PBEsol gives L12 Zr$_{3}$In an ω$_{log}$ of 14.8 meV, an intrinsic London penetration depth of 60 nm, a superconducting coherence length in the clean limit of 2404 nm and a λ$_{ep}$⟨(ħω)²⟩ of 101 meV². r²SCAN predicts that Zr$_{4}$ZnGa$_{3}$ (#44) has an ω$_{log}$ of 13.2 meV, a clean-limit London penetration depth (r2SCAN) of 72 nm, a ξ$_{clean}$ (r²SCAN) of 394 nm and an electron–phonon coupling constant times mean square phonon energy in r2SCAN of 130 meV². r²SCAN gives HoScOs (#62) an ω$_{log}$ of 9.7 meV and an electron–phonon coupling constant times mean square phonon energy in r2SCAN of 33 meV². PBEsol predicts that Ti$_{5}$Ge$_{3}$ (#193) has an ω$_{log}$ of 21.3 meV and a λ$_{ep}$⟨(ħω)²⟩ of 150 meV². PBEsol predicts that Nd$_{2}$Zn$_{2}$Ga$_{3}$ (#63) has an ω$_{log}$ of 12.6 meV, an intrinsic London penetration depth of 80 nm, a superconducting coherence length in the clean limit of 1244 nm and a λ$_{ep}$⟨(ħω)²⟩ of 89 meV². PBEsol gives Ca1 N2 Nb1 (R-3m, #166) an ω$_{log}$ of 22.3 meV, an intrinsic London penetration depth of 58 nm, a superconducting coherence length in the clean limit of 16 nm, a superconducting gap variation over the Fermi surface of 21 % and a λ$_{ep}$⟨(ħω)²⟩ of 1347 meV². PBEsol gives Y3NiZn3Ge2 (P-62m) an ω$_{log}$ of 15.9 meV and a λ$_{ep}$⟨(ħω)²⟩ of 96 meV². PBEsol predicts that BaPdGa$_{6}$ (#123) has an ω$_{log}$ of 11.8 meV, an intrinsic London penetration depth of 46 nm, a superconducting coherence length in the clean limit of 1593 nm and a λ$_{ep}$⟨(ħω)²⟩ of 100 meV².